{"compound": "amorphous HfO2 with 6.7 OH per 100 Å² of surface", "system": "reaction O-H* + HfCp(NMe2)3 → O-Hf(C5H5)(NMe2)2* + HNMe2 (HfCp(NMe2)3 = (cyclopentadienyl)tris(dimethylamido)hafnium) at a full inhibitor layer of 1-octanethiol (bound by OctSH + OH* → C8H17S* + H2O; 4.2 per nm²), less one molecule per cell,, supercell area of 1.19 nm²", "method": "r²SCAN+rVV10", "remark": "a surface atom is drawn up, over an unknown barrier; one patch of a glass that a learned potential made", "Bader charge of the reacting O atom at the transition state [e]": -1.22, "Bader charge of the reacting H atom at the transition state [e]": 0.56, "Bader charge of the reacting Hf atom at the transition state [e]": 2.36, "Bader charge of the reacting N atom at the transition state [e]": -1.22}